First-principles data

r2SCAN predicts that a Ga atom (neighbours O at 1.87, 1.93, 1.97 and 1.99 Å; H at 1.63 Å; nearest metal Ga at 3.02 Å; 1.63 Å from the defect) at interstitial H (charge -1; as H on metal; nearest metals Ga at 1.6 Å, Ga at 1.8 Å, Ga at 2.8 Å, Ga at 2.9 Å and Ga at 3.0 Å) in amorphous-phase Ga2O3 (remark: such values missed their lab check; a learned potential made the glass; usually not the lowest form at this charge) has a ⁷¹Ga quadrupole coupling constant (C_Q) of 29.0 MHz and a quadrupolar asymmetry parameter ηQ of 0.71.
HSE06 on r2SCAN geometries predicts that a Ga atom (bonded to 4 O; 3.95 Å from the defect) at an O vacancy (charge +2; the missing O was bonded to 1 In and 2 Ga; nearest metals Ga at 1.7 Å, Ga at 2.3 Å, In at 2.5 Å, Ga at 3.0 Å and Ga at 3.2 Å) in amorphous In-Ga oxide (In:Ga = 1:5) (remark: such values missed their lab check; a learned potential made the glass) has a ⁷¹Ga quadrupole coupling constant (C_Q) of 9.5 MHz.
HSE06 on r2SCAN geometries predicts that a Ga atom (bonded to 5 O at 1.87 to 2.13 Å) in amorphous InGaO_x (In/Ga = 1/2) (defect-free quenched configuration #3) (remark: such values missed their lab check; a learned potential made the glass) has a ⁷¹Ga quadrupole coupling constant (C_Q) of -18.0 MHz.
r2SCAN gives a Ga atom (bonded to 4 O; 3.96 Å from the defect) at interstitial H (charge +1; as a hydroxyl; nearest metals Ga at 2.3 Å, Zn at 2.3 Å, Ga at 2.6 Å, Ga at 2.7 Å and Ga at 2.8 Å) in amorphous GaZnO_x (Ga/Zn = 5/1) (remark: such values missed their lab check; a learned potential made the glass; includes a lasting rearrangement of the glass) a ⁷¹Ga quadrupole coupling constant (C_Q) of 22.2 MHz and a quadrupolar asymmetry parameter ηQ of 0.69.
r2SCAN gives a Ga atom (bonded to 4 O; 2.43 Å from the defect) at interstitial H (charge +1; as a hydroxyl; nearest metals Ga at 2.2 Å, Ga at 2.4 Å, Zn at 2.5 Å, In at 3.0 Å and In at 3.0 Å) in In-Ga-Zn oxide (amorphous, 3:2:1 metal atomic ratio) (remark: such values missed their lab check; a learned potential made the glass) a ⁷¹Ga quadrupole coupling constant (C_Q) of 14.1 MHz and a quadrupolar asymmetry parameter ηQ of 0.48.
LAK on r2SCAN geometries predicts that a Ga atom (with a share of the trapped electrons; neighbours O at 1.89, 1.89 and 1.94 Å; nearest metal Ga at 2.43 Å; 1.22 Å from the defect) at an O vacancy holding one H (charge -1; as H on metal; the missing O was bonded to 3 Ga; nearest metals Ga at 1.2 Å, Ga at 1.8 Å, Ga at 2.8 Å, Ga at 2.9 Å and Zn at 3.5 Å) in amorphous GaZnO_x (Ga/Zn = 2/1) (remark: such values missed their lab check; a learned potential made the glass; metals trap two of the electrons) has a ⁷¹Ga quadrupole coupling constant (C_Q) of 17.8 MHz and a quadrupolar asymmetry parameter ηQ of 0.79.
LAK on r2SCAN geometries predicts that a Ga atom (bonded to 4 O; 3.98 Å from the defect) at interstitial H (charge +1; as a hydroxyl; nearest metals Zn at 2.4 Å, Zn at 2.6 Å, Zn at 2.8 Å, Ga at 2.9 Å and In at 3.0 Å) in amorphous In-Ga-Zn oxide (In:Ga:Zn = 1:1:2) (remark: such values missed their lab check; a learned potential made the glass; includes a lasting rearrangement of the glass) has a ⁷¹Ga quadrupole coupling constant (C_Q) of 11.6 MHz.
r2SCAN gives a Ga atom (bonded to 4 O at 1.78 to 1.89 Å) (the lower in coupling of 2 such) in amorphous GaZnO_x (Ga/Zn = 1/1) (defect-free quenched configuration #4) (remark: such values missed their lab check; a learned potential made the glass) a ⁷¹Ga quadrupole coupling constant (C_Q) of -18.6 MHz and a quadrupolar asymmetry parameter ηQ of 0.71.